{"compound": "hexagonal Gd2O3", "space_group": "P-3m1", "method": "r2SCAN, with HSE06's ε∞", "εs": 21, "experiment": "Gd2O3 (bixbyite, Ia-3): static permittivity = 11.4"}
{"compound": "barium hafnium sulfide Ba5Hf4S13", "space_group": "I4/mmm", "method": "HSEsol", "εs": 61}
{"compound": "Mg2Si5O12", "space_group": "P2/c", "method": "r²SCAN", "εs": 6}
{"compound": "lanthanum tungsten boride LaWB4", "space_group": "Pbam", "method": "r²SCAN", "εs": 34}
{"compound": "ZnTiO3 (zinc metatitanate)", "space_group": "P2_1/c", "method": "r2SCANh", "εs": 27, "experiment": "ZnTiO3 (R-3): static permittivity = 21 (ceramic, microwave frequency)"}
{"compound": "NaCuMgTiO4", "space_group": "P2_1/m", "method": "r2SCAN+U", "εs": 36}
{"compound": "Mg2C3 (magnesium sesquicarbide)", "space_group": "Pnnm", "method": "r2SCANh", "εs": 10}
{"compound": "copper zinc titanium oxide CuZnTiO4", "space_group": "Imma", "method": "r2SCAN+U, with HSE06's ε∞", "εs": 53}